Cl6Ge2Ni (P-3) / DFT (LDA) / electron effective mass: 2.15 m_e
Au2GeS3 (Cc) / DFT-PBEsol (remark: doubtful: the gap is so narrow that the bands may be inverted) / electron effective mass: 0.16 m_e
Cl6GaNb (R-3) / DFT-PBEsol / electron effective mass: 0.58 m_e
LaLiNaTe4Y (P2/m) / TASK (remark: doubtful) / electron effective mass: 0.49 m_e
Sn2PdTeS4Se (P1) / DFT-r2SCAN (remark: doubtful) / electron effective mass: 0.74 m_e
CaMgIn4O8 (Pm) / DFT-PBEsol / electron effective mass: 0.27 m_e
ordered MgPbS1.5Se0.5 (R3m) / DFT-PBEsol / electron effective mass: 0.52 m_e
InAl2Sb3 (Imm2) / DFT-PBEsol / electron effective mass: 0.05 m_e
Au2PRbTe4 (I222) / HISS+SOC / electron effective mass: 0.69 m_e
BiCs2S3SeY (Pm) / DFT (LDA) / electron effective mass: 0.38 m_e
CdMgSSe2Zn (Cc) / SOGGA11 / electron effective mass: 0.21 m_e
ordered Mg0.2Zn0.8S0.8Se0.2 (R3m) / DFT-r2SCAN / electron effective mass: 0.20 m_e